Formula, Case, Theory, Remark, Result
"TiSi2(131) surface step SiHBr3(ad) → SiHBr2(ad) + Br(ad) (Strukturbericht C54, Si/Ti-terminated, cell edges a < b < c)", -, r2SCAN+rVV10//rev-vdW-DF2, the same calculation in rev-vdW-DF2 missed its lab check; it probably has a faster way to split; further bonds break past the saddle, activation barrier relative to the adsorbed reactant 0.16 eV; energy of the activated complex relative to the reactant in the gas phase -1.05 eV
"ruthenium(0001) carrying a quarter monolayer of oxygen in hcp hollows, (2×2)", "band of the antisymmetric C-H stretch of CH3 bonded to C (2 modes per cell) at the reacting site after the step Pt(MeCp)Me3 → Pt(MeCp)Me2* + Me*, supercell cross-section 1.0 nm²", r2SCAN+rVV10, not checked against measurements; the product may have lower forms, absolute IR intensity A per cell (E-field perpendicular to the surface) 2.5 km/mol
reaction of aqueous HF with SiH(SiH3)(OH)-H (a cluster model of silicon) that breaks the Si-H bond, "3 additional explicit H₂O, etchant at 1 mol L⁻¹, associative reaction path", ωB97M-V/C-PCM//B3LYP-D4, this method missed its lab check, "effective activation Gibbs energy at 25 °C (maximum rise above the lowest preceding minimum, reactants included) 68.9 kJ/mol; log10 of the per-bond transition state theory rate in s⁻¹ at 25 °C in 1 M etchant 0.7"
monoclinic Ga2O3, "native oxygen interstitial, overall spin moment 1 μB when the defect charge is +1, 0 μB when it is 0", HISS + one-dimensional multiphonon theory with HSE06 coupling, "the host also self-traps holes; from an extrapolated curve; such values missed their lab check badly, and real capture can be far faster", "direct NMP hole capture cross section, 300 K, charge state 0 1.7e-15 cm²"